When an In atom (bonded to 6 O; 3.97 Å from the defect) at an O vacancy (charge 0; the missing O was bonded to 2 In and 1 Ga; nearest metals In at 1.9 Å, In at 2.1 Å, Ga at 2.1 Å, In at 3.4 Å and In at 3.5 Å) in amorphous ternary oxide containing indium and gallium in a mole ratio of 3 to 1 is calculated with r2SCAN (remark: not checked against measurements; a learned potential made the glass; it may ionize in a larger cell; with the core hole its sign may differ), the ΔE_B(In 1s, initial state) with respect to the pristine-film In average is -0.09 eV and the initial-state In 1s core-level shift (CLS) from the same atom's binding energy in the pristine structure is 0.04 eV.
When [CH3][N]1[Si]2[N]([CH3])[C]12[CH3]* → cyclo[C(CH3)N(CH3)SiN(CH3)]* on cobalt (0001) is calculated with RPBE//rev-vdW-DF2 (remark: not checked against measurements), the energy of reaction with all species adsorbed separately is 1.37 eV.
We ran DD-r2SCAN on the C_O–Sn_Hf pair in monoclinic HfO2 [P2_1/c, #14] (O site type: 3 × Hf at mean 2.08 Å, spin polarization 0 μB at q = +2 and 1 μB at q = +1, metastable minimum used for q = +2) (remark: a lower electronic state was found; one charge is never the lowest (negative U); such values missed their lab check) and found that its vertical transition energy for radiative electron capture, initial charge state +2 is 2.57 eV and its vertical photoionisation energy for electron release from charge state +1 is 5.28 eV.
When Ti_i in cubic Y2O3 (in the most stable geometry along its diffusion pathway) is calculated with PBEsol (remark: not checked against measurements), the relaxation volume at charge +2, Fermi level at the top of the valence band is 9.1 Å^3 and the V_rel (q = +2, E_F = CBM) is 17.3 Å^3.